Computed values

Compound; Space group; Case; Method; Remark; Energy relative to the P4/mmm ordering with 100% unlike pairs [meV per atom]
MgTiRh4Zn2; P4/mmm, no. 123; ordered, space group P4/mmm, 67% unlike pairs; r2SCAN+SOC; doubtful: it includes the strain energy of another functional's geometry; 2.871